Calculated properties

crystal, case, method, d_min(N_ads-Cu_surf) [angstrom]
N2H4 on clean Cu(100), "coverage 0.99 per nm², intact", rev-vdW-DF2, 2.13